We ran LC-ωPBE on a near-interface Si dangling bond with three O back-bonds at SiO2/Si-strained Si0.75Ge0.25(110) (4.3 Å into the amorphous SiO2 from interface 2, total charge 0, reaction: Si• + HCl → Si-Cl + H) (remark: one path at one site in one model; an end point may not be fully relaxed; not checked against measurements) and found that its ΔEIS vs. DB⁰ + HCl(g) is 0.76 eV, its FS energy referenced to the separated reactants, neutral dangling bond and gas-phase HCl is -0.15 eV and its total-energy change from separated reactants to separated products is -0.21 eV.
We ran HSE on the hydrogen–titanium complex (H_i–Ti_Al) in wurtzite AlN (charge -1, spin 1/2, about Cs symmetry, nucleus: Al with 4 N at 1.86 to 1.90 Å, 3.13 Å from the atom with the most spin) and found that its ²⁷Al quadrupolar coupling constant is -1.61 MHz, its η is 0.50, its local spin population from Voronoi analysis is 0.005 electrons, its l = 0 projected spin population in the atom's PAW sphere is 0.002 electrons, its PAW-sphere p spin population of the atom is 0.001 electrons and its d-orbital spin population in the atom's PAW sphere is 0.001 electrons.
We ran r2SCAN on r2SCAN+rVV10 geometries on a surface Hf atom (bonded to 6 O, and to O of the adsorbate; 1.3 Å below the adsorbate-free surface's top heavy atom) beside reacted SiMe3(OH) (split into C3H9OSi (on Hf) and H (on O)) on bare monoclinic HfO2(-111) (coverage 0.76 per nm²) (remark: other products may be lower) and found that its ground-state QTAIM charge of Hf is 2.65 e and its final-state partial charge on Hf from Bader analysis, including the charge of the core hole is 2.80 e.
When Al(EtCp)(CH3)2 adsorbed on Al-terminated NiAl(100) is calculated with detailed balance with unit sticking on RPBE//rev-vdW-DF2 (remark: the same calculation in rev-vdW-DF2 missed its lab check on binding energies; an adsorbate's ring lies on the surface, and has nearly left its metal), the log10 of the thermal desorption rate constant k_des in s⁻¹ at 200 °C is 9.5, the log10 of the thermal desorption rate constant k_des in s⁻¹ at 300 °C is 11.4 and the log10 of the thermal desorption rate constant k_des in s⁻¹ at 400 °C is 12.8.
We ran r²SCAN on vacancy-mediated migration of palladium in Ru1 Ti1 (space group No. 221) (substituting for Ti, as a complex with a vacant Ti site) (remark: this method missed its lab check; may not be converged with the cell's size; an upper bound) and found that its Q at fixed vacancy concentration is 2.83 eV.
When C on O's site next to Ga on Zr's site in monoclinic ZrO2 (space group P21/c) (charge -3, on the O site with 4 Zr at 2.15 to 2.27 Å, atom: Ga with 3 O at 1.90 to 2.06 Å and 1 C at 1.95 Å, part of the defect) is calculated with r2SCAN ΔSCF (remark: such values missed their lab check, which had only other elements), the Ga 2p core-level shift with respect to Ga_Zr in the -1 charge state is -1.11 eV, the initial-state Ga 2p binding-energy shift with respect to the Ga_Zr defect with charge -1 is -0.74 eV and the Ga 2p XPS shift due to final-state effects (referenced to gallium substituting for zirconium in the -1 charge state) is -0.37 eV.
When interstitial hydrogen in zinc-blende InP (space group No. 216) (q = +1) is calculated with r2SCAN + T-matrix (remark: not checked against measurements; the defect's scattering is probably a little low; a charged defect's resonance can depend on the cell's size; rough, as an atom is too loosely held to be harmonic), the lowest phonon scattering resonance frequency (sharp or broad) from phase-shift analysis is 1.4 THz.
We ran rev-vdW-DF2 on the elementary step cyclo[C(CH2CH3)(SiI3)CHCHCHCH]* → cyclo[C(CH2CH3)(SiI2)CHCHCHCH]* + I* on the Co/Si-terminated CoSi2(110) surface (remark: this method missed its lab check; further bonds break past the saddle) and found that its activation energy from the adsorbed reactant is 0.24 eV and its apparent activation barrier, referenced to the gas-phase reactant is -0.98 eV.
When Sn diffusion along the coincidence interface of Rh(111) with Ti-terminated TiN(111) (matched at 16:13 surface cells, rotated by 13.9°, TiN strained by -0.4% and -0.4%) is calculated with RPBE (remark: the same calculation in r2SCAN missed its lab check; an idealized interface; metastable, as the host can rebuild around the defect), the Q ∥ [-101] (incl. any defect formation) is 2.90 eV, the Q ∥ [1-21] (incl. any defect formation) is 2.90 eV, the activation energy difference relative to bulk diffusion, along the easiest direction is -0.26 eV and the ΔQ + E_seg for the direction of lowest activation energy, with ΔQ = Qgb − Q_bulk is -0.49 eV.
When the rupture of the Si–N linkage of Si(OH)2F-NHSiH3, a molecular model of silicon nitride, by HF together with H3PO4 in aqueous medium (3 additional explicit water molecules, 1 M preassociated etchant, associative pathway) is calculated with ωB97M-V/C-PCM//B3LYP-D4 (remark: this method missed its lab check; the change with temperature is unreliable; ωB97M-V's Si-N barriers are far below those from measured etch rates), the log10 of the reaction rate per bond in 1/s from the Eyring equation at 80 °C with the preassociated etchant complex at 1 M is 2.5 and the log10 of the reaction rate per bond in 1/s from the Eyring equation at 160 °C with the preassociated etchant complex at 1 M is 2.2.
When As1 Ga1 (space group No. 216) (under (111)[1-10] shear, all other stress components relaxed) is calculated with r²SCAN, the shear stress based on instantaneous area at a shear strain γ of 21% is 6.55 GPa, the shear stress based on instantaneous area at a shear strain γ of 24.5% is 7.05 GPa, the shear stress based on instantaneous area at a shear strain γ of 28% is 7.29 GPa, the shear stress based on instantaneous area at a shear strain γ of 31.5% is 7.37 GPa, the shear stress based on instantaneous area at a shear strain γ of 35% is 7.23 GPa and the shear stress based on instantaneous area at a shear strain γ of 38.5% is 6.91 GPa.
When an In atom (neighbours O at 2.08, 2.18, 2.21, 2.28 and 2.31 Å; H at 2.02 Å; nearest metal Zn at 2.96 Å; 2.02 Å from the defect) at an O vacancy with one H 2.0 Å away (charge 0; as H on metal; the missing O was bonded to 2 In and 2 Zn; the metals nearest to the vacant site are In at 2.1 Å, In at 2.2 Å, Zn at 2.2 Å, Zn at 2.4 Å and Zn at 3.4 Å) in a-InGaZnO (In:Ga:Zn = 2:1:1) is calculated with HSE06 on r2SCAN geometries (remark: a learned potential made the glass; it may ionize in a larger cell; this form is never the stable one in HSE06), the site-projected s spin magnetisation (PAW sphere) is 0.009 electrons, the atomic p spin population (PAW sphere) is 0.008 electrons and the d-orbital spin population in the atom's PAW sphere is 0.002 electrons.
We ran r²SCAN on As_2O≡Ga• near Al2O3 on cation-terminated In0.5Ga0.5As(001) (0.5 Å into the In0.5Ga0.5As from interface 1, the upper cation-terminated (001) face of In0.5Ga0.5As against Al2O3, total charge 0, reaction: among the atoms of Ga• + HCl, a step that breaks As-In, In-O, O-Al and Cl-H and forms In-O, In-Cl, Ga-H and Al-O) (remark: one path at one site in one model; a more direct path may be much lower; an end point may not be fully relaxed; the reactants have a lower arrangement; only H's modes are counted; not checked against measurements) and found that its ΔZPE of the forward barrier for H is -0.075 eV, its zero-point energy correction to the forward activation energy, with deuterium is -0.053 eV, its ΔZPE of the reverse barrier with hydrogen is -0.106 eV, its ZPE correction to the reverse activation energy (D) is -0.075 eV, its ΔE_ZPE (reaction, H) is 0.031 eV and its ΔZPE of reaction for D is 0.022 eV.
When the transition state in the aqueous cleavage of the Ge-Si bond of GeH2(OH)-SiH3 (a cluster model of SiGe) by HF with H3O⁺ (3 further explicit waters, etchant at 1 mol/L, its parts already together, direct path with no adduct; at this point: Ge-F forms, Ge-Si breaks and 3 H transfers) is calculated with ωB97M-V/SMD//B3LYP-D4, the Wiberg index of the scissile Ge–Si bond to the leaving group is 0.28, the IAO charge on the central Ge atom is 1.12 e, the IAO atomic charge on the departing Si atom is -0.05 e and the forming-bond Ge–F Wiberg index is 0.51.
We ran r2SCAN+rVV10 on the band of the umbrella of CH3 bonded to Si (3 modes per cell) at the reacting site before the step O-SiMe3* + AlMe2(OiPr) → O-AlMe(OiPr)* + SiMe4 (earlier: SiMe3(NMe2) binds at O-H and loses NMe2 as HNMe2) on α-cristobalite SiO2(101) slab bearing 4.9 single silanols (≡Si-OH) per square nanometer of surface (simulation cell of 1.6 nm²) (remark: such values missed their lab check in r2SCAN+rVV10) and found that its intensity-weighted mean harmonic frequency is 1272 cm^-1 and its harmonic vibrational frequency upon H-to-D isotopic substitution is 1013 cm^-1.
We ran r²SCAN on a Zn atom (bonded to 4 O at 1.96 to 2.00 Å) in a-Ga-Zn-O (cation ratio Ga:Zn = 1:2) (sample 6, generated by quenching, no defect introduced) (remark: such values missed their lab check; a learned potential made the glass) and found that its ⁶⁷Zn C_Q is -10.8 MHz and its quadrupole asymmetry parameter η is 0.35.
When the reaction Cu(acac)2* → Cu(CH3C(O)CHC(CH2)O)(acac)* + H* on Al-terminated θ-CuAl2(001) precovered with 1.6 CH3CH(CH2)CH3 per nm² (1.83 nm² cell, acac: acetylacetonate) is calculated with rev-vdW-DF2 (remark: this method missed its lab check on clean surfaces' barriers; the surface itself rearranges; counts from the reactant's rearranged layer), the apparent activation barrier, referenced to the gas-phase reactant is -3.93 eV.
We ran rev-vdW-DF2 on an ordered monolayer of the thiol C7H8S (R-SH → RS* + H*, R = benzyl, H* on a surface anion) on bare wurtzite ZnO(10-10) (remark: not checked against measurements; a small difference, which magnifies errors) and found that its reaction energy ΔEr per molecule inserted into the monolayer (from 2.39 to 2.98 molecules/nm², negative if downhill) is -1.8 eV and its reaction energy ΔEr per molecule inserted into the monolayer (from 2.98 to 3.98 molecules/nm², negative if downhill) is -2.0 eV.
When thermal ALD of Ni on Ni(111) from Ni(iPr-dad)2, then CH3CH2I, then H2 (doses: 10 Pa for 2 s then 100 Pa for 10 s then 100 Pa for 10 s, with 5 s purges, iPr-dad: 1,4-diisopropyl-1,4-diazabutadiene) is calculated with a mean-field microkinetic model on rev-vdW-DF2 (worse than guessing on published processes) (remark: this model missed its lab check; the model has no sink for the precursor's carbon, so any that stays limits growth; self-limited growth), the net number of Ni atoms deposited per unit area per cycle at 300 °C is 1.1 atoms/nm² and the net number of Ni atoms deposited per unit area per cycle at 400 °C is 1.1 atoms/nm².
We ran PBE0-D3(BJ) on r2SCAN+rVV10 geometries on the reaction Ge-Ge + HF → Ge-F + H-Ge of one molecule with one Ge-Ge bond in amorphous GeSe (at one 2.59 Å bond picked for a low transition state, with the attacked Ge bonded to 2 Se and 1 Ge, and the leaving Ge to 3 Se and 1 Ge at angles of 107°, 116° and 122° to the bond) (remark: not checked against measurements; a learned potential made the glass) and found that its pre-reaction complex (PRC) formation energy from the free gas molecule and the empty glass host is -0.06 eV.
We ran r²SCAN on an extra Mn atom in organosilicate glass (SiCOH) whose bridges are one-quarter CH2 (charge +1 e, most stable site in each amorphous cell, cell-averaged) (remark: the glass is a bond-switching model) and found that its net Bader charge of Mn is 0.91 e and its net spin moment is 6 μ_B.
We ran HISS on Mn on Ga's site next to interstitial H in wurtzite GaN (space group P63mc) (net spin 3 μB at charge +2 and 4 μB at charge +1) (remark: the pair isn't bound at some charges) and found that its offset ΔQ of the potential energy curve minima for charge states +2 and +1 is 1.82 amu^½ Å and its maximum atomic displacement between charge states +2 and +1 is 0.14 Å.
We ran transition-state theory on r2SCAN+rVV10 on a single Au adatom at an A step (with a square microfacet) of Ag(111) (remark: this method missed its lab check on barriers) and found that its jump rate per path parallel to the step at its foot, 25 °C is 2.1e+06 s⁻¹, its jump rate per path parallel to the step at its foot, 100 °C is 3.4e+07 s⁻¹, its jump rate per path parallel to the step at its foot, 250 °C is 8.1e+08 s⁻¹ and its jump rate per path parallel to the step at its foot, 400 °C is 4.7e+09 s⁻¹.
When the nickel–sulfur complex (Ni_i–S_Si) in Si-I (charge +1, spin 1/2, about C1 symmetry, nucleus: Si with 4 Si at 2.35 to 2.36 Å, 4.64 Å from the atom with the most spin) is calculated with PBEsol on HSE06 geometries (remark: the isotropic part lacks core polarization), the Si-29 contact hyperfine constant is -21.0 MHz and the axial spin-dipolar term b of the ²⁹Si A-tensor (A∥ = a_iso + 2b) is -1.62 MHz.
When the aqueous cleavage of the In-O bond of [In(OH)3-OSi(OH)3]⁻ (a cluster model of a silicate of In) by HF (3 further explicit waters, etchant at 1 mol/L, a path on which the metal first binds the new group) is calculated with ωB97M-V/SMD//B3LYP-D4 (remark: this method missed its lab check; includes the metal's uptake of water; the metal may hold too few waters; forms with a further bridge, which can be much lower, were left out), the relative Gibbs energy of TS1 (In-F formation, 25 °C, separated reactants taken as zero) is -16.2 kJ mol⁻¹, the free energy of the second transition state (2 hydrogen transfers) with respect to the isolated reactants at 25 °C is -7.7 kJ mol⁻¹ and the ΔG‡ for In-O bond cleavage via TS3 measured from the separated reactants at 25 °C is -13.2 kJ mol⁻¹.
When the nitrogen–aluminum complex (N_C–Al_C) in cubic diamond (C) (charge -2, Cs symmetry, local vibrational mode: the only one) is calculated with r²SCAN, the ν_harm is 1484 cm^-1, the ω_harm (96-site cell, 1 k-point) is 1526 cm^-1 and the ν̃_harm (¹⁴N → ¹⁵N at the defect's N) is 1459 cm^-1.
We ran HSE06-D3(BJ) on r2SCAN+rVV10 geometries on a bilayer of GaSe-type Ga2SSe (Se-Ga-Ga-S from the bottom) on SnS2 midway between AbC AbbA and AbC BccB stacking (sites lettered from the bottom, anions in capitals, strained to a common lattice) (remark: not checked against measurements) and found that its electrostatic potential difference (vacuum above minus vacuum below) is -191.2 mV.
When Na/Cu(110) (single adatom) is calculated with transition-state theory on RPBE with r2SCAN+rVV10's prefactor (remark: the same calculation in r2SCAN+rVV10 missed its lab check on barriers; only a scale, as the barrier is under 3 kT), the hopping rate per path in the easiest direction at 25 °C is 1.9e+11 s⁻¹, the hopping rate per path in the easiest direction at 100 °C is 2.9e+11 s⁻¹, the hopping rate per path in the easiest direction at 250 °C is 4.7e+11 s⁻¹ and the hopping rate per path in the easiest direction at 400 °C is 6.1e+11 s⁻¹.
When the reaction Cl(g) + H* → HCl(g) (abstraction by a radical) at a surface Si atom on 3C-SiC(001)-2×1:H (surface supercell of 1.52 nm²) is calculated with r2SCAN+rVV10 (remark: not checked against measurements; an electron probably moves on adsorption; the surface has already gained unpaired spins), the energy of adsorption before reaction, with negative values for bound states is -1.35 eV.
When Ni/Re(0001) (single adatom) is calculated with r2SCAN+rVV10, the shortest interatomic distance to Re at the top of the lowest hopping barrier is 2.38 Å, the adatom height at the transition state of the easiest hop, relative to the clean surface's outermost atom is 1.88 Å, the q_Bader at the saddle point of the easiest hop is -0.05 e and the abs(μ_spin) on the adatom (Hirshfeld, easiest-hop saddle) is 0.92 μ_B.
We ran r²SCAN on Mo at the Σ5 (001) twist grain boundary in fcc Rh (1.38 solute atoms per nm²) (remark: this method missed its lab check) and found that its segregation energy at the most favorable segregation site, referenced to the lowest-energy bulk Rh site (negative means segregation is favorable) is -0.16 eV.
We ran HSE on a (V_N + 2F) defect near the interface of Al2O3 with the Al0.25Ga0.75N(0001) substrate (interface 1 (Al2O3 on Ga-polar Al0.25Ga0.75N(0001)), 1.5 Å into the Al0.25Ga0.75N) (remark: one site in one model; this method missed its lab check) and found that its isotropic HFCC (69Ga) of the atom with the largest spin population, charge state 0 is 3255.0 MHz.